Simulation summary

Q: What does HSE give for triclinic Li4P2O7 (lithium pyrophosphate) in P-1, No. 2?
A: The calculated minimum vertical gap between the valence and conduction bands is 7.69 eV, the mass density is 2.34 g/cc and the energy relative to competing phases is -10 meV atom⁻¹.

Task: estimate the r²SCAN result for orthorhombic Zn3CrN4 in Pmn2_1, No. 31.
Answer: calculated minimum vertical gap between the valence and conduction bands 1.71 eV

Q: What does HSE give for rhombohedral Zn3InAlO6 in R3m, No. 160?
A: The calculated minimum vertical gap between the valence and conduction bands is 3.11 eV.

Q: What does HSE give for monoclinic SrCa3Hf4O12 in Pm, No. 6?
A: The calculated minimum vertical gap between the valence and conduction bands is 6.07 eV and the calculated energy gap including spin-orbit interaction is 5.99 eV.